Calculated properties

Within DD-PBE0 on HSE06 geometries, B on the Si site neighboring Cl on the C site in 4H-silicon carbide (4H polytype, charge +1, spin 1/2, on the hexagonal site of C and the quasi-cubic site of Si, about C1 symmetry, nucleus: Si with 4 C at 1.87 to 1.90 Å, 3.14 Å from the atom with the most spin) is found to have a net spin on the atom (in its Voronoi cell) of 0.014 electrons.